Computed values

compound & symmetry & functional & result & expt. \\
\hline
calcite (calcium carbonate) & - & r2SCAN shifted to the HSE06 gap & static index of refraction (electronic only) 1.61; electronic contribution to the dielectric constant 2.60; refractive index at 589 nm 1.63; zero-frequency electronic birefringence Δn(0) 0.167; birefringence at 589 nm 0.175; Abbe value 67 & refractive index 1.58 (chalk, powder, average index), electronic permittivity 2.683 (calcite, in the basal plane, extrapolated from visible refractive index, refractive index dispersion), size of the birefringence 0.172 (calcite, at 589 nm) \\
Ag1 Ba1 Ca1 Sr2 & P4/mmm, #123 & r²SCAN & formation energy from the elements -0.09 eV/atom & - \\
Cr2 K3 Mn1 S6 & C2/m, #12 & r²SCAN & μ_0M 0.47 T & - \\
Ag3 K1 Te4 V1 & R3m, #160 & r2SCAN+rVV10 & on-site magnetic moment m_V 1.44 Bohr magnetons & - \\
MgIrCuZn & Pmmm & r²SCAN & imaginary dielectric function ε_2 (interband only) at 0.5 eV 61; imaginary dielectric function ε_2 (interband only) at 0.75 eV 39; imaginary dielectric function ε_2 (interband only) at 1 eV 31; imaginary dielectric function ε_2 (interband only) at 1.25 eV 23; imaginary dielectric function ε_2 (interband only) at 1.5 eV 20; imaginary dielectric function ε_2 (interband only) at 2 eV 15 & - \\
Cr1 Mo1 O4 & Cmmm, #65 & r2SCAN+U & ratio of bulk modulus to shear modulus 1.99; longitudinal sound velocity 8.52 km s⁻¹; shear wave velocity 4.67 km s⁻¹; average sound velocity 5.21 km s⁻¹; T_Debye 706 K; lower limit of lattice thermal conductivity 2.1 W m-1 K-1 & - \\
Hf2Ni & I4/mcm & r²SCAN & reflectance at a wavelength of 450 nm 53 %; reflectance at a wavelength of 550 nm 61 %; reflectance at a wavelength of 633 nm 61 %; reflectance at a wavelength of 650 nm 62 % & - \\
Ge4 La2 Ni1 Pd3 & P-4m2, #115 & r²SCAN & bulk modulus B_0 117 GPa & - \\
Ba2PuNbO6 & C2/m & r2SCAN+U & Nb–O nearest-neighbor distance 2.00 angstrom; Pu–O nearest-neighbor distance 2.32 angstrom; Ba–O nearest-neighbor distance 2.73 angstrom & - \\
Ga1 Ir2 Si1 Sr1 & P4/nmm, #129 & r²SCAN & reflectance at a wavelength of 450 nm 50 %; reflectance at a wavelength of 550 nm 54 %; reflectance at a wavelength of 633 nm 55 %; reflectance at a wavelength of 650 nm 55 % & - \\
Sr3Ag2Sn & Cmmm & r²SCAN & Ag 4d PDOS per atom integrated over occupied states 9.9; occupied Ag 4d band centre relative to E_F -4.88 eV; Sn 5s PDOS per atom integrated over occupied states 1.8; occupied Sn 5s band centre relative to E_F -6.98 eV; Sn 5p PDOS per atom integrated over occupied states 3.9; occupied Sn 5p band centre relative to E_F -1.48 eV & - \\
C9H13ClO4 & P21, #4 & r²SCAN & r2SCAN band gap without spin-orbit coupling 4.08 eV & - \\
Au2 Ni1 Pd3 & Cmmm, #65 & r²SCAN & maximum spin moment within an atomic sphere 1.10 Bohr magnetons & - \\
Tl2In2Se3 & C2/m & r2SCAN+rVV10 & volume 30.6 Å3/atom & - \\
In6 Pd4 Sr1 & I-42m, #121 & r²SCAN & bulk modulus B_0 83 GPa & - \\
Pd2Cu2Ag7 & C2/m & r²SCAN & average partial charge on palladium by Bader partitioning -0.29 e; average partial charge on copper by Bader partitioning 0.16 e; average partial charge on silver by Bader partitioning 0.04 e & - \\